Computed values

rev-vdW-DF2//r²SCAN+rVV10 predicts that the etch step ClF3(g) → Cl (on 1 Ta) + 3 F (each on 1 Ta) (ClF3 breaking its Cl-F bond) on clean TaC(100) surface (1.29 nm² surface cell) (remark: not checked against measurements) has an E(product) − E(separated reactants) of -12.60 eV.
CCSD(T)//ωB97X-D3(BJ) gives the gas-phase dissociative ionization e⁻ + Hdmamp → CH3C(CH2)(CH3)OH⁺ (rearranged) + NMe2 + 2 e⁻ (parent molecule: 1-dimethylamino-2-methyl-2-propanol) a thermochemical onset at 0 K of 9.35 eV.
ωB97M-V//ωB97X-D3(BJ) gives gaseous W(CO)4(NCMe) (name: (acetonitrile)tetracarbonyltungsten) a cation relaxation energy (E_relaxed − E_neutral geometry) of -0.77 eV and an energy of the relaxed anion relative to the anion at the neutral geometry of -0.52 eV.
HSE06 predicts that Sr on Hf's site next to interstitial H in monoclinic HfO2 (P21/c) (charge 0, spin 1/2, about C1 symmetry, nucleus: H with 1 O at 0.97 Å, 1 Hf at 2.36 Å and 1 Sr at 2.75 Å, part of the defect, 3.88 Å from the atom with the most spin) (remark: this charge is never the stable one) has a ¹H HFC Axx (principal value of smallest magnitude) of -0.93 MHz, an intermediate-magnitude principal value of the ¹H hyperfine tensor of -1.07 MHz and a ¹H principal hyperfine coupling constant (largest in magnitude) of 1.98 MHz.
r²SCAN with semicore states predicts that an In atom (bonded to 5 O at 2.08 to 2.13 Å) in amorphous InGaO_x (In/Ga = 1/5) (no defects, quench #7) (remark: such values missed their lab check, which had only other elements; a learned potential made the glass) has a C_Q (e²qQ/h) of ¹¹⁵In of 180 MHz.
HSE06 gives a cobalt dopant on a silicon site in sinoite (Si2N2O) (charge -2, spin 3/2, about C1 symmetry, nucleus: N with 2 Si at 1.65 Å and 1 Co at 1.96 Å, 1.96 Å from the atom with the most spin, the lower in isotropic coupling's size of 2 such) an a_iso(¹⁴N) of 4.59 MHz, a dipolar hyperfine coupling T of ¹⁴N (A∥ = A_iso + 2T) of 0.77 MHz, a local spin population from Voronoi analysis of 0.056 electrons, a site-projected net spin of s character (PAW sphere) of 0.004 electrons and a local p-channel spin population (PAW-sphere projection) of 0.025 electrons.
DLPNO-CCSD(T)/CBS//B3LYP-D4 plus ωB97M-V/SMD solvation predicts that HF2⁻ attack on Si(SiH3)3–Cl (molecular model of silicon after a halogen etch) in water with rupture of the Si–Cl bond (microsolvated by 2 extra waters, 1 mol/L etchant, associative route) (remark: this method missed its lab check; rough, as its top isn't a saddle) has an overall free-energy barrier ΔG‡ (25 °C, largest climb from the reactants or any earlier minimum) of 22.5 kJ/mol and a log10(k_Eyring/s⁻¹) per bond at 25 °C with 1 mol/L etchant of 8.8.
DD-RSH-CAM gives a tungsten dopant on an aluminum site in Ga7AlAs8 (F-43m) (ordered phase of the alloy) a luminescence band width at 300 K for capture of a hole by the defect with charge 0 of 0.23 eV.
r²SCAN+rVV10//rev-vdW-DF2 predicts that AlCl3 adsorbed on Al-terminated NiAl(100) (remark: the same calculation in rev-vdW-DF2 missed its lab check on binding energies) has a harmonic-oscillator adsorption free energy at 10 Pa, 200 °C of -1.66 eV, a harmonic-oscillator adsorption free energy at 10 Pa, 300 °C of -1.41 eV and a harmonic-oscillator adsorption free energy at 10 Pa, 400 °C of -1.17 eV.
harmonic transition-state theory on r²SCAN+rVV10//rev-vdW-DF2 predicts that the surface reaction SiH4_ad → SiH3_ad + H_ad on Si-terminated TaSi2(10-12) in the presence of 17.7 coadsorbed Ta per nm² (surface cell area 1.53 nm²) (remark: the same calculation in rev-vdW-DF2 missed its lab check on clean surfaces' barriers; an adsorbed state may be short-lived; it may split as it lands; the layer has a lower arrangement that the search missed) has a log10(kf/s⁻¹) at 200 °C of 13.0, a log10(kf/s⁻¹) at 300 °C of 13.1 and a log10(kf/s⁻¹) at 400 °C of 13.1.
r²SCAN gives an O atom (bonded to 1 In, 1 Ga and 1 Zn; 3.19 Å from the defect) at an O vacancy holding one H (charge -1; as H on metal; the missing O was bonded to 2 In, 1 Ga and 1 Zn; nearest metals Ga at 2.1 Å, In at 2.2 Å, Zn at 2.2 Å, In at 2.4 Å and Zn at 3.2 Å) in amorphous In-Ga-Zn oxide (In:Ga:Zn = 1:3:2) (remark: such values missed their lab check; a learned potential made the glass; it may ionize in a larger cell; metals trap two of the electrons, and in HSE06 such forms are almost never as stable as charge +1) a ¹⁷O NMR quadrupolar coupling parameter C_Q of 3.98 MHz and a η (EFG) of 0.30.
HSE06 predicts that N on As's site with added H near the interface of Al2O3 on As-terminated In0.5Ga0.5As(001) (3.8 Å into the In0.5Ga0.5As from interface 1, the upper As-terminated (001) face of In0.5Ga0.5As against Al2O3) (remark: one site in one model) has a total spin magnetization in charge state +1 of 0.00 μB.
LDA on r²SCAN+rVV10 geometries predicts that the 180° ferroelectric domain wall parallel to (100) in the polar orthorhombic (Pca2_1) phase of Hf0.5Zr0.5O2 (with the tetragonal pattern kept and the polar layers shifted by half a cell, cations ordered in planes that alternate along c) (remark: not checked against measurements; the functionals may have ended in unlike forms of the wall) has a domain wall energy density of 471.7 mJ/m².
HSE06 gives nitrogen vacancy near the Al2SiO5/GaN(0001) interface (1.5 Å deep in GaN from interface 1, the Ga-polar (0001) face of GaN in contact with Al2SiO5, 4-fold Ga coordinated) (remark: one site in one model; one charge is only metastable; a charge may be bound only by the small cell; this method missed its lab check) a defect transition level (-1/-2) above EV of GaN of 4.36 eV, a CTL (-1/-2) depth below the GaN CBM of -1.15 eV, a (-1/-2) charge transition level above the VBM of amorphous Al2SiO5 of 5.14 eV, a trap level (-1/-2) below EC of a-Al2SiO5 of 0.58 eV, a defect transition level (-2/-3) above EV of GaN of 4.41 eV and a CTL (-2/-3) depth below the GaN CBM of -1.20 eV.
HSE06 gives an interstitial hydrogen atom next to a silicon dopant on a boron site in hexagonal BN (at the measured lattice, charge +1, spin 1/2, about Cs symmetry, nucleus: B with 3 N at 1.44 to 1.45 Å, 3.19 Å from the atom with the most spin, mean of 2 alike) (remark: this charge is never the stable one; in a test radical the isotropic part was over 25% off the all-electron value) a principal ¹¹B hyperfine coupling constant of smallest magnitude of 0.16 MHz, a boron-11 HFC principal value (second largest in magnitude) of -2.39 MHz, a largest-magnitude principal value of the ¹¹B hyperfine tensor of -3.51 MHz and a core-polarization correction to the ¹¹B Fermi-contact hyperfine coupling of -0.23 MHz.
r²SCAN+rVV10 predicts that a free-standing (011) film of 8 cation layers cut from polar orthorhombic (Pca21) Hf0.5Zr0.5O2 (polar axis c, Hf and Zr in alternate planes, bare) (remark: not checked against measurements; it may have no barrier to the lower form; only metastable) has a ⟨M–O⟩ bond length of 2-coordinated O at the negative polar (P⁻) termination of 2.01 Å, a mean net atomic charge from Bader analysis for oxygen bonded to 2 cations on the face at the negative end of the polarisation of -1.24 e, a ⟨M–O⟩ bond length of 3-coordinated O at the negative polar (P⁻) termination of 2.11 Å and a mean net atomic charge from Bader analysis for oxygen bonded to 3 cations on the face at the negative end of the polarisation of -1.31 e.
r²SCAN gives an excess Ru atom in non-crystalline MgAl2O4 (ensemble mean over amorphous models, lowest-energy site in each) (remark: not checked against measurements; a learned potential made the glass) a charge-state transition level (3+/4+) referenced to the VBM of 0.21 eV, a charge-state transition level (2+/3+) referenced to the VBM of 1.21 eV, a charge-state transition level (1+/2+) referenced to the VBM of 2.04 eV, a charge-state transition level (0/1+) referenced to the VBM of 2.42 eV and a charge-state transition level (1-/0) referenced to the VBM of 3.64 eV.
harmonic transition-state theory on rev-vdW-DF2 gives dmap dissociation from adsorbed AlH(dmap) on Al-terminated Ni2Al3(10-11) (dmap: 1-dimethylamino-2-propoxide) (remark: this method missed its lab check on barriers; DFT didn't follow the whole path) a log10(kf/s⁻¹) at 200 °C of 3.4, a log10(kf/s⁻¹) at 300 °C of 5.1, a log10(kf/s⁻¹) at 400 °C of 6.3 and a base-10 logarithm of the per-site reverse rate constant in s⁻¹ at 300 °C and unit coverages of 3.5.
rev-vdW-DF2 predicts that SiH3SiH2* → SiH3* + SiH2* over CsCl-type RuSi(110) terminated by Ru and Si, Si precoverage 8.2 nm⁻² (surface cell area 0.97 nm²) (remark: not checked against measurements; the surface itself rearranges; an adsorbed state may be short-lived; a pose with a barely broken bond is lower) has a surface reaction energy ΔE, each adsorbate in its own cell of -0.97 eV.
HSE06 on r²SCAN geometries gives an H atom (neighbours Zn at 1.67 Å (which has 3 O), Zn at 1.73 Å (2 O), Zn at 1.93 Å (3 O); nearest O at 2.52 and 2.67 Å) at interstitial H (charge -1; as H on metal; nearest metals Zn at 1.7 Å, Zn at 1.7 Å, Zn at 1.9 Å, Zn at 3.1 Å and Zn at 3.2 Å) in amorphous InZnO_x (In/Zn = 1/5) (remark: such values missed their lab check, which had only other elements; a learned potential made the glass; usually not the lowest form at this charge) a C_Q (e²qQ/h) of ²H of -0.050 MHz and a η (EFG) of 0.34.
CCSD(T) with measured sublimation enthalpies gives the reaction Ru(dmpd)2(g) + 3 HCHO(g) → Ru(s) + 2 CH3CCH(g) + 4 C2H2(g) + 3 CO(g) + 6 H2(g) (dmpd: 2,4-dimethylpentadienyl) a ΔH_rxn(298 K) of 11.93 eV.
HSE06 predicts that Al on Hf's site near the interface of amorphous HfO2 on amorphous SiO2 (0.2 Å into the amorphous HfO2 from interface 2, at a site bonded to 7 O, Fermi level at the VBM of amorphous HfO2, against fcc Al and hcp Hf) (remark: one site in one model; not converged with the cell's size; a hybrid's energy for a metal is a doubtful reference; not checked against measurements) has a formation energy of the defect with charge q = 0 of 4.26 eV and a formation energy of the defect with charge q = -1 of 5.07 eV.
HSE06 gives a vacant arsenic site next to a sulfur dopant on an arsenic site in ZB GaAs (net spin moment: 0 μB for charge 0, 1 μB for charge -1) (remark: the same atoms are lower as another defect; it has rearranged away from the named sites; one vibration describes it poorly; such barriers missed their lab check, and real ones can be far lower) a classical electron-capture energy barrier from the crossing of the configuration-coordinate curves, initial charge 0 of 0.10 eV, a Marcus barrier height for electron trapping at the defect with charge 0 of 0.01 eV and a Marcus barrier height for hole trapping at the defect with charge -1 of 0.02 eV.
PBEsol on r²SCAN geometries gives amorphous Ru70Ta30 with one Ru atom replaced by Zr (site-averaged) (remark: not checked against measurements; a learned potential made the glass) a substitutional formation energy referenced to bulk Zr and bulk Ru of 0.11 eV.
optB86b-vdW predicts that a bilayer of HfSSe (Se-Hf-S from the bottom) on HfSSe (S-Hf-Se from the bottom) sliding from AbC AcB to AbC BaC stacking (site order: bottom to top, uppercase = anion) (remark: not checked against measurements; sensitive to the choice of valence shells) has a shear-type domain boundary energy (Frenkel-Kontorova) of 0.671 eV/nm, a tensile-type domain boundary energy (Frenkel-Kontorova) of 1.056 eV/nm and a width of a tensile domain wall in the Frenkel–Kontorova model of 6.92 nm.
rev-vdW-DF2 predicts that the reaction Rh(acac)(cod)* → Rh(cyclo[CH2CH2CHCHCH2CHCHCH])(acac)* + H* on Rh(211) precovered with 7.9 O per nm² (1.78 nm² cell, acac: acetylacetonate, cod: 1,5-cyclooctadiene) (remark: this method missed its lab check on clean surfaces' barriers; the barrier may be too high, as the path starts above the reactants' lowest state; the surface itself rearranges; the clean surface was searched harder than the layer; it binds differently on the clean surface) has an ETS(covered) − ETS(clean), both relative to the gas phase of 2.61 eV.
HSE06 ΔSCF on r²SCAN+rVV10 geometries gives a C atom (bonded to 3 H and C) of intact adsorbed EtSH on bare hexagonal La2O3(0001) (coverage 0.83 per nm²) (remark: not checked against measurements; at best metastable, as a reacted form is lower; a little less sure, as it converged slowly) a C 1s XPS chemical shift from C bound to 3 H and one C in gas-phase CH3CH2SH of -0.80 eV.
a collision-limit estimate on r²SCAN-D4//PBE0-D3(BJ) gives the gas-phase reaction HfCpF3 → HfCpF2 + F (remark: not checked against measurements) a log10 of the upper-bound first-order rate constant (s⁻¹) in the high-pressure limit at 200 °C of -54.0, a log10 of the upper-bound first-order rate constant (s⁻¹) in the high-pressure limit at 300 °C of -41.6 and a log10 of the upper-bound first-order rate constant (s⁻¹) in the high-pressure limit at 400 °C of -32.9.
PBEsol predicts that the Bi solute atom at the (111) surface of Cu (Fm-3m) (stepped (557) surface, no reconstruction, close-packed A steps separated by 12.4 Å terraces, one step-edge Cu replaced by Bi every 7.6 Å along the edge) (remark: converged only to about 0.04 eV) has a ΔΦ relative to the clean surface of -0.07 eV.
r²SCAN predicts that a manganese dopant on a gallium site next to a cadmium dopant on a gallium site in hexagonal GaN (ground-state configuration in each charge state) (remark: not checked against measurements) has a charge-state transition level (0/1+) referenced to the VBM of 0.84 eV, a linear pressure coefficient of ε(+1/0) − E_VBM of 3 meV/GPa and a pressure coefficient of the (+1/0) transition level relative to the conduction band, as depth below the CBM of 32 meV/GPa.
harmonic transition-state theory on RPBE//rev-vdW-DF2 predicts that the reaction Co(acac)3* → Co(acac)2* + acac* on Co(0001) (acac: acetylacetonate) (remark: close to its periodic image, so may depend on the cell's size; it probably has a faster way to split; no saddle, and the path may rise further) has a base-10 logarithm of the per-site reverse rate constant in s⁻¹ at 300 °C and unit coverages of 12.1 and a log10 of the reaction probability per incident gas molecule at 300 °C of -26.4.
HSE06 predicts that Ag on Ti's site in tetragonal SrTiO3 (I4/mcm) (charge 0, spin 1/2, about C1 symmetry, nucleus: Sr with 12 O at 2.57 to 2.95 Å, 3.39 Å from the atom with the most spin, mean of 2 alike) (remark: this charge is never the stable one; some of the distortion may be the host's own; the isotropic part lacks core polarization) has an isotropic hyperfine interaction constant A_iso for ⁸⁷Sr of 0.79 MHz and an axial hyperfine constant b(⁸⁷Sr) (with A∥ = a + 2b) of -0.02 MHz.